First-principles data

Ag2FeMn3O8 [Pmc21, #26]
functional: r²SCAN
theoretical k-mesh bandgap (can be wider than the actual bandgap, values under 0.1 eV given as 0): 0.29 eV

Zn2Mn3O8 [C2/m, #12]
functional: r²SCAN
theoretical k-mesh bandgap (can be wider than the actual bandgap, values under 0.1 eV given as 0): 1.67 eV

Ca3Mn2O6 [R-3c, #167]
functional: r²SCAN
theoretical k-mesh bandgap (can be wider than the actual bandgap, values under 0.1 eV given as 0): 1.48 eV

TmCr2B2 [Cmcm, #63]
functional: GGA-PBE
remark: 4f levels left out
theoretical k-mesh bandgap (can be wider than the actual bandgap, values under 0.1 eV given as 0): 0.00 eV

ScVO2F2 [C2/c, #15]
functional: PBE+U
theoretical k-mesh bandgap (can be wider than the actual bandgap, values under 0.1 eV given as 0): 1.97 eV

Na2MnP2O7 [Imma, #74]
functional: PBE+U
theoretical k-mesh bandgap (can be wider than the actual bandgap, values under 0.1 eV given as 0): 2.93 eV

Ba3VO4F [I4/mcm, #140]
functional: r²SCAN
theoretical k-mesh bandgap (can be wider than the actual bandgap, values under 0.1 eV given as 0): 0.51 eV

Ba2Cu2VO5 [Cmmm, #65]
functional: r²SCAN
theoretical k-mesh bandgap (can be wider than the actual bandgap, values under 0.1 eV given as 0): 0.00 eV

MnNi2B2O6 [Pnnm, #58]
functional: PBE+U
theoretical k-mesh bandgap (can be wider than the actual bandgap, values under 0.1 eV given as 0): 3.02 eV

Lu4CoGa6Al6 [Im-3m, #229]
functional: GGA-PBE
theoretical k-mesh bandgap (can be wider than the actual bandgap, values under 0.1 eV given as 0): 0.00 eV

Cs2K2Mn3O5 [P-1]
functional: PBE+U
theoretical k-mesh bandgap (can be wider than the actual bandgap, values under 0.1 eV given as 0): 1.43 eV

Eu2Cu5Si8 [P-3m1, #164]
functional: PBE+U
theoretical k-mesh bandgap (can be wider than the actual bandgap, values under 0.1 eV given as 0): 0.00 eV

KVRe2O8 [P-3m1, #164]
functional: PBE+U
theoretical k-mesh bandgap (can be wider than the actual bandgap, values under 0.1 eV given as 0): 0.00 eV

perovskite NdNiO3 [Pnma, #62]
functional: PBE+U
remark: 4f levels left out
theoretical k-mesh bandgap (can be wider than the actual bandgap, values under 0.1 eV given as 0): 0.00 eV

CsRbMnO2 [P212121]
functional: r²SCAN
theoretical k-mesh bandgap (can be wider than the actual bandgap, values under 0.1 eV given as 0): 0.28 eV

Zr9Fe6CoIn14 [Fm-3m, #225]
functional: GGA-PBE
theoretical k-mesh bandgap (can be wider than the actual bandgap, values under 0.1 eV given as 0): 0.00 eV

Ho2Mn3Sb3O14 [C2/m, #12]
functional: r²SCAN
remark: 4f levels left out
theoretical k-mesh bandgap (can be wider than the actual bandgap, values under 0.1 eV given as 0): 0.51 eV

Pr2NiC4 [Ibam, #72]
functional: GGA-PBE
remark: 4f levels left out
theoretical k-mesh bandgap (can be wider than the actual bandgap, values under 0.1 eV given as 0): 0.00 eV

Nd3Co4Ga4 [I-43m]
functional: GGA-PBE
remark: 4f levels left out
theoretical k-mesh bandgap (can be wider than the actual bandgap, values under 0.1 eV given as 0): 0.00 eV

Hf3Co2PtPb3 [P-6, #174]
functional: GGA-PBE
theoretical k-mesh bandgap (can be wider than the actual bandgap, values under 0.1 eV given as 0): 0.00 eV

Fe2SeO6 [P321, #150]
functional: PBE+U
theoretical k-mesh bandgap (can be wider than the actual bandgap, values under 0.1 eV given as 0): 1.70 eV

Eu2Au2Al [P4/mbm, #127]
functional: PBE+U
theoretical k-mesh bandgap (can be wider than the actual bandgap, values under 0.1 eV given as 0): 0.00 eV

NaSrCo2F7 [Imma, #74]
functional: r²SCAN
theoretical k-mesh bandgap (can be wider than the actual bandgap, values under 0.1 eV given as 0): 1.68 eV

NaScMn2O4 [P4/nmm, #129]
functional: r²SCAN
theoretical k-mesh bandgap (can be wider than the actual bandgap, values under 0.1 eV given as 0): 0.00 eV

FeNi7Ge4O16 [P-1, #2]
functional: r²SCAN
theoretical k-mesh bandgap (can be wider than the actual bandgap, values under 0.1 eV given as 0): 0.41 eV

Ba2LaFe3O7 [Fmmm, #69]
functional: PBE+U
theoretical k-mesh bandgap (can be wider than the actual bandgap, values under 0.1 eV given as 0): 1.25 eV

Zr3Co6Ga2 [Im-3m, #229]
functional: GGA-PBE
theoretical k-mesh bandgap (can be wider than the actual bandgap, values under 0.1 eV given as 0): 0.00 eV

Rb3YV2O8 [P-3m1, #164]
functional: PBE+U
theoretical k-mesh bandgap (can be wider than the actual bandgap, values under 0.1 eV given as 0): 3.40 eV

Rb6Cr2O7 [P21/c]
functional: r²SCAN
theoretical k-mesh bandgap (can be wider than the actual bandgap, values under 0.1 eV given as 0): 1.65 eV

HoMnGe [Pnma]
functional: GGA-PBE
remark: 4f levels left out
theoretical k-mesh bandgap (can be wider than the actual bandgap, values under 0.1 eV given as 0): 0.00 eV

Ta3CoAl2C [Fd-3m]
functional: GGA-PBE
theoretical k-mesh bandgap (can be wider than the actual bandgap, values under 0.1 eV given as 0): 0.00 eV

NaLi2MnF6 [P21/c]
functional: PBE+U
theoretical k-mesh bandgap (can be wider than the actual bandgap, values under 0.1 eV given as 0): 2.26 eV